First-principles data

1. perovskite BaTiO3 with 1 Ti replaced by Sn in a supercell of 8 formula units, stress-free: LDA (remark: not checked against measurements) E − 0.875 E(perovskite BaTiO3) − 0.125 E(perovskite BaSnO3) -5.7 meV per formula unit